Calculated properties

amorphous 2:3:1 indium-gallium-zinc oxide, In atom (bonded to 6 O; 2.03 Å from the defect) at an O vacancy with one H 6.0 Å away (charge -1; as H on metal; the missing O was bonded to 1 In and 2 Ga; the metals nearest to the vacant site are In at 2.0 Å, Zn at 2.3 Å, Ga at 2.5 Å, Ga at 3.0 Å and In at 3.1 Å) by HSE06 on r²SCAN geometries (remark: such values missed their lab check, which had only other elements; a learned potential made the glass; it may ionize in a larger cell; metals trap two of the electrons, and in HSE06 such forms are almost never as stable as charge +1) → C_Q(¹¹⁵In) -226 MHz
amorphous In-Zn oxide (In:Zn = 1:5), In atom (bonded to 4 O and 2 H; to 5 O without the defect; 1.92 Å from the defect) at an O vacancy holding two H (charge 0; as two H on metals; the missing O was bonded to 2 In and 2 Zn; nearest metals Zn at 1.9 Å, In at 2.2 Å, In at 2.5 Å, Zn at 2.7 Å and Zn at 3.6 Å) by r2SCAN (remark: such values missed their lab check, which had only other elements; a learned potential made the glass) → C_Q(¹¹⁵In) 215 MHz, EFG asymmetry parameter η 0.53
amorphous 10:1:1 indium-gallium-zinc oxide, In atom (bonded to 5 O at 2.12 to 2.18 Å), pristine structure from quench run 6 by LAK on r²SCAN geometries (remark: such values missed their lab check, which had only other elements; a learned potential made the glass) → C_Q(¹¹⁵In) 294 MHz
amorphous 3:2:1 indium-gallium-zinc oxide, In atom (with a share of the trapped electrons; neighbours O at 2.27, 2.29, 2.31 and 2.42 Å; nearest metal Ga at 2.85 Å; 1.67 Å from the defect) at an O vacancy holding one H (charge -1; as H on metal; the missing O was bonded to 1 In, 1 Ga and 1 Zn; nearest metals In at 1.7 Å, Ga at 1.8 Å, Ga at 2.7 Å, Ga at 3.1 Å and In at 3.7 Å) by HSE06 on r²SCAN geometries (remark: such values missed their lab check, which had only other elements; a learned potential made the glass; metals trap two of the electrons, and in HSE06 such forms are almost never as stable as charge +1; includes a lasting rearrangement of the glass) → C_Q(¹¹⁵In) -256 MHz, EFG asymmetry parameter η 0.22
amorphous InGaO_x (In/Ga = 3/1), In atom (bonded to 5 O at 2.04 to 2.19 Å), pristine structure from quench run 5 by r²SCAN with semicore states (remark: such values missed their lab check, which had only other elements; a learned potential made the glass; the sign means little, as η is near 1) → C_Q(¹¹⁵In) 204 MHz
amorphous In-Ga-Zn oxide (In:Ga:Zn = 4:1:1), In atom (bonded to 6 O at 2.07 to 2.32 Å), defect-free, quenched sample 7 by r²SCAN with semicore states (remark: such values missed their lab check, which had only other elements; a learned potential made the glass) → C_Q(¹¹⁵In) 148 MHz
amorphous In2O3 (a-In2O3), In atom (bonded to 5 O; to 6 O without the defect; 2.83 Å from the defect) at interstitial H (charge +1; as a hydroxyl; nearest metals In at 2.5 Å, In at 2.6 Å, In at 2.7 Å, In at 2.8 Å and In at 3.0 Å) by HSE06 on r²SCAN geometries (remark: such values missed their lab check, which had only other elements; a learned potential made the glass) → C_Q(¹¹⁵In) -385 MHz
amorphous InGaO_x (In/Ga = 2/1), In atom (bonded to 5 O; to 6 O without the defect; 3.71 Å from the defect) at interstitial H (charge -1; as H on metal; nearest metals Ga at 1.6 Å, In at 2.3 Å, In at 2.9 Å, In at 3.5 Å and In at 3.6 Å) by LAK on r²SCAN geometries (remark: such values missed their lab check, which had only other elements; a learned potential made the glass; usually not the lowest form at this charge; includes a lasting rearrangement of the glass) → C_Q(¹¹⁵In) 480 MHz
amorphous 1:4:1 indium-gallium-zinc oxide, In atom (bonded to 5 O and 1 H; to 6 O without the defect; 2.04 Å from the defect) at an O vacancy holding two H (charge +2; as one H on metal and a hydroxyl; the missing O was bonded to 1 In, 1 Ga and 1 Zn; nearest metals Ga at 2.0 Å, In at 2.2 Å, Zn at 2.2 Å, Ga at 3.2 Å and Ga at 3.8 Å) by LAK on r²SCAN geometries (remark: such values missed their lab check, which had only other elements; a learned potential made the glass) → C_Q(¹¹⁵In) -290 MHz
amorphous In-Zn oxide (In:Zn = 5:1), In atom (bonded to 5 O and 1 H; to 5 O without the defect; 1.83 Å from the defect) at interstitial H (charge -1; as H on metal; nearest metals In at 1.7 Å, In at 1.8 Å, In at 2.7 Å, Zn at 3.4 Å and Zn at 3.6 Å) by r2SCAN (remark: such values missed their lab check, which had only other elements; a learned potential made the glass; usually not the lowest form at this charge) → C_Q(¹¹⁵In) 206 MHz, EFG asymmetry parameter η 0.82
amorphous 2:1:3 indium-gallium-zinc oxide, In atom (bonded to 6 O at 2.15 to 2.36 Å), pristine structure from quench run 4 by r²SCAN with semicore states (remark: such values missed their lab check, which had only other elements; a learned potential made the glass) → C_Q(¹¹⁵In) 213 MHz
amorphous 2:1:2 indium-gallium-zinc oxide, In atom (bonded to 5 O; 3.38 Å from the defect) at an O vacancy (charge +2; the missing O was bonded to 3 In; nearest metals In at 2.3 Å, In at 2.4 Å, In at 2.5 Å, Zn at 3.2 Å and In at 3.4 Å) by r2SCAN (remark: such values missed their lab check, which had only other elements; a learned potential made the glass; includes a lasting rearrangement of the glass) → C_Q(¹¹⁵In) -289 MHz, EFG asymmetry parameter η 0.43
amorphous InGaO_x (In/Ga = 1/1), In atom (bonded to 6 O; to 5 O without the defect; 3.99 Å from the defect) at an O vacancy holding one H (charge -1; as H on metal; the missing O was bonded to 3 In and 1 Ga; nearest metals Ga at 1.7 Å, In at 2.0 Å, In at 2.4 Å, In at 2.7 Å and In at 2.9 Å) by HSE06 on r²SCAN geometries (remark: such values missed their lab check, which had only other elements; a learned potential made the glass; the structure isn't a minimum in HSE06; it may ionize in a larger cell; metals trap two of the electrons, and in HSE06 such forms are almost never as stable as charge +1) → C_Q(¹¹⁵In) -301 MHz
amorphous 3:1:1 indium-gallium-zinc oxide, In atom (bonded to 6 O; to 5 O without the defect; 2.45 Å from the defect) at interstitial H (charge -1; as a hydroxyl; nearest metals Zn at 2.3 Å, In at 2.4 Å, In at 2.5 Å, In at 3.0 Å and In at 3.2 Å) by LAK on r²SCAN geometries (remark: such values missed their lab check, which had only other elements; a learned potential made the glass; it may ionize in a larger cell; metals trap two of the electrons, and in HSE06 such forms are almost never as stable as charge +1) → C_Q(¹¹⁵In) -234 MHz
amorphous 2:1:1 indium-gallium-zinc oxide, In atom (neighbours O at 2.13, 2.16, 2.17 and 2.28 Å; H at 1.75 Å; nearest metal Ga at 3.16 Å; 1.75 Å from the defect) at two interstitial H from a split H2 (charge 0; as one H on metal and a hydroxyl; the metals nearest to either H are In at 1.7 Å, Zn at 2.5 Å, Ga at 2.6 Å, In at 2.6 Å and Ga at 3.0 Å) by HSE06 on r²SCAN geometries (remark: such values missed their lab check, which had only other elements; a learned potential made the glass; the structure isn't a minimum in HSE06) → C_Q(¹¹⁵In) -336 MHz, EFG asymmetry parameter η 0.68
amorphous InGaO_x (In/Ga = 1/2), In atom (bonded to 6 O at 2.08 to 2.38 Å), pristine structure from quench run 8 by r²SCAN with semicore states (remark: such values missed their lab check, which had only other elements; a learned potential made the glass) → C_Q(¹¹⁵In) 217 MHz